Simulation summary

Q: What does r2SCAN+rVV10 give for a top Hf atom (originally bonded to 6 F; already out on the surface, 6.3 Å from its lattice site) carrying 3 acac (the surface has 3 F fewer) on F-covered monoclinic HfO<sub>2</sub>(-111), 18.3 F atoms/nm² (reconstructed surface, 1.31 nm² cell) (remark: crowded by its periodic images; the surface has many rebuilt forms, and lower ones may exist; the surface is metastable, as it has a lower form)?
A: The Bader net atomic charge (NAC) of Hf is 2.83 e, the net Bader charge of all ligands is -1.81 e, the outward displacement Δz of the hafnium atom is -0.03 angstrom, the shortest Hf-surface bond distance, d<sub>min</sub> is 2.10 angstrom and the residual coordination number of the Hf atom to the surface is 2.